Computed values

IGZO (#10), Zn–Li complex (Zn_{Ga}–Li_{Zn}), Ga and Zn ordered in rows, charge -1, spin 1/2, about C1 symmetry, nucleus: Ga with 4 O at 1.83 to 1.88 Å, 2.65 Å from the atom with the most spin by HSE06 (remark: the isotropic part lacks core polarization) -> gallium-69 contact hyperfine constant -38.7 MHz, axial hyperfine coupling constant b of ⁶⁹Ga (with A∥ = a + 2b) 0.29 MHz